We ran r2SCAN+rVV10 on GaBSb2 (space group Aem2) and found that its volume is 21.4 Å³ per atom.